| Formula | Symmetry | Method | Remark | Result |
|---|---|---|---|---|
| cubic Ni4MnGe3 | Im-3m, No. 229 | HSE06 | not the ground state | calculated electronic band gap 0.00 eV |
| rhombohedral KYSe2 | R3m, No. 160 | HSE06 | - | calculated minimum vertical band gap 3.779 eV |